Calculated properties

Formula	Space group	System	Functional	Remark	Result
Ge3Si3N8	C2	neutral Ge vacancy (site 1 of 2), 28-atom cell	DFT (PBEsol)	doubtful	total magnetization of the cell 4 Bohr magnetons
corundum-type rhodium sesquioxide	-	-	DFT (PBEsol)	-	average volume per atom 10.5 Å³/atom
η2-AlCu	C2/m	Sn substituting for Al (next to 6 Al and 6 Cu), 20% Sn	DFT (PBE)	-	mean density of states in a window of roughly ±0.4 eV centred on EF 0.247 states/eV per atom
rhombohedral antimony	R-3m	(0001) face, 7.4 Å film	DFT (PBEsol)	-	surface energy σ 0.27 J/m2
Sn4GeS3Te2	Cm	neutral Ge self-interstitial, 30-atom cell, from the pure elements	DFT (PBEsol)	doubtful	defect formation enthalpy ΔHf 1.50 eV
HfZr2N3 (hafnium zirconium nitride)	Immm	(0 0 1) face, 4.8 Å film	DFT (PBEsol)	-	work function Φ 3.19 eV
intermetallic PbSn	Pmma	(1 0 0) face, 11.8 Å film	DFT (PBEsol)	-	mean density of states in a window of roughly ±0.2 eV centred on EF 0.413 states/eV per atom
In4AsPN2	P-42m	-	DFT (PBEsol)	-	incompressibility 87 GPa
intermetallic Fe6Co5Ni	Pmmm	Cu substitutional on Fe (next to 6 Co and 2 Ni), 16.7% Cu	DFT (PBEsol)	-	cell parameter a 2.803 Å; unit cell dimension b 5.594 Å; unit cell dimension c 8.385 Å; average of the 8 shortest interatomic distances from the doping site 2.459 Å; volume change per atom -0.252 %
Sc4AlN5 (scandium aluminum nitride)	I4/m	-	DFT (PBEsol)	-	average volume per atom 10.7 Å³/atom
PbGe (lead germanide)	F-43m	neutral Ge vacancy, 32-atom cell, Pb-rich	vdW-DF-C09	doubtful: it includes the strain energy of another functional's geometry	defect formation enthalpy ΔHf 1.32 eV
Mg2HfZrO6 (magnesium hafnium zirconium oxide)	R3	-	DFT (PBE)	-	static εr 15.7
AgIn	C2/m	(100) surface, 12.0 Å film	WC	doubtful	mean density of states in a window of roughly ±0.2 eV centred on EF 0.346 states/eV per atom
CsRbCd2Br6 (cesium rubidium cadmium bromide)	Fm-3m	-	AM05	doubtful: the cell and its end members may not have kept one structure	mixing enthalpy with respect to Pm-3m CsCdBr3 and Pm-3m RbCdBr3 0.200 meV per atom
WSeTe	Imm2	2D form, 2 layers	r2SCAN+rVV10	-	ionisation energy 4.95 eV
intermetallic MgLa6In	P1	-	DFT (PBE)	-	average volume per atom 33.8 Å³/atom
HgCd5S5Se	P31m	-	PET-OMat-S (machine-learned potential)	-	heat of formation -0.56 eV atom⁻¹
intermetallic CoNi2Cu	Pmm2	-	DFT (PBEsol)	-	lowest optical-branch frequency at the BZ center (negative for an imaginary mode) 137.1 cm⁻¹
arsenic(III) sulfide	C2/m	Ge substitutional on As (6-fold site), 1 in 12	PBE+D3(BJ)	-	cell parameter a 12.83 Å; unit cell dimension b 3.571 Å; unit cell dimension c 8.936 Å; average of the 6 shortest interatomic distances from the doping site 2.524 Å; volume change per atom -0.509 %
ZrTiSi2 (zirconium titanium silicide)	Pmn2_1	(1 0 0) face, 5.6 Å film	DFT (PBEsol)	-	⟨dNN⟩ 2.485 Å; slab thickness between the outermost nuclei 3.883 Å; minimum atomic pair distance r_min 2.383 Å
Ti3Co3Ge2Si	P3	neutral Ge vacancy (next to 3 Co and 6 Ti), 27-atom cell, from the pure elements	vdW-DF-cx	doubtful: it includes the strain energy of another functional's geometry	defect formation enthalpy ΔHf 2.93 eV
SnPb3Ge2P6	P31m	-	r2SCAN+D3(BJ)	doubtful: the cell and its end members may not have kept one structure	mixing enthalpy with respect to P3m1 PbSnP2 and P3m1 PbGeP2 -4.511 meV per atom
trigonal selenium	-	neutral Cu at an interstitial site, 27-atom cell, from the pure elements	r2SCAN+rVV10	doubtful: it includes the strain energy of another functional's geometry	defect formation enthalpy ΔHf 1.32 eV
BiSbTe3	P21/m	-	DFT (LDA)	doubtful: the gap is so narrow that the bands may be crossed or inverted	calculated electronic band gap 0.07 eV